DFT results

Calculations on MgMoN2 (P63/mmc) with r2SCAN yield a theoretical density of 6.34 g/cm³ and a formation energy ΔEcp relative to the most competing phases of -211 meV per atom. With r2SCAN, we obtain for CeThN2 (R-3m) a V/N of 17.1 Å³ per atom. Calculations on Fe2O5Te (P2_1/c, No. 14) with HSE06, on the structure from r²SCAN+U yield a clamped-ion dielectric permittivity ε(∞) of 5.03. Calculations on In2S3 (R-3c) with G0W0 from r²SCAN yield an onset energy of fast electron-initiated impact ionization (G0W0) of 5.98 eV, a calculated G0W0 quasiparticle gap used in the ionisation rate calculation of 1.54 eV, a fast impact ionisation onset E_onset for holes (G₀W₀) of 3.4 eV and a G0W0 quasiparticle lifetime of electrons 15 eV above the conduction band minimum of 0.67 fs. When In2S3 (β, I41/amd) is measured, the band gap is 2.1 eV (indirect).